First-principles data

Compound	Case	Functional	Length of the Ta–Br bond [Å]	d$_{min}$(Ta–OH) [Å]	Largest Ta–O(hydroxido) bond distance [Å]	Ta–O(H2O) bond length [Å]
[TaBr(OH)$_{4}$(H$_{2}$O)] (solvent: water)	singlet state, distorted octahedral geometry	B3LYP-D4/C-PCM with no outer waters	2.742	1.916	1.924	2.315